Computed values

iron monoaluminide (P4/mmm), (100)-oriented surface by r2SCAN → surface energy 2.27 J m⁻²